[PBEsol] EuCsTe2 [P6_3/mmc], under uniaxial strain of +2.4% in the [0001] direction, other dimensions fixed: density of states within about 0.2 eV of the Fermi level = 1.383 states/eV per atom, spin polarisation near the Fermi level = 81.73 %, largest spin moment on one atom = 6.358 μB, energy relative to the unstrained cell = 2.799 meV/atom, uniaxial stress, positive in tension = 0.969 GPa
[CHGNet 0.3.0 (machine-learned potential)] Pd2NpSi2 [I4/mmm] (remark: not the ground state): volume = 17.0 Å³/atom
[PBEsol] CrSn2TaO8 [Immm]: mean electron mass = 0.61 m_e
[HSEsol] Ti2Ge [I4/mcm]: density of states within about 0.2 eV of the Fermi level = 0.362 states/eV per atom